Simulation summary

compound	system	method	remark	result
antipolar orthorhombic (Pbca) Hf0.5Zr0.5O2 with Co on 9.38% of the cation sites and compensating vacancies on 4.69% of the O sites	stress-free, one quasi-random Zr15Hf14Co3O61 cell	DFT (PBEsol)	not checked against measurements	energy relative to the polar orthorhombic Pca2_1 phase -11.9 meV per formula unit
elemental silicon	pair made of an O interstitial defect and a substitutional Au atom, charge 0, Cs symmetry, local vibrational mode: the highest of 2, an asymmetric Si-O-Si stretch	RPBE at r2SCAN's lattice	-	harmonic frequency calculated in the 64-atom host supercell with one k-point 1037 cm⁻¹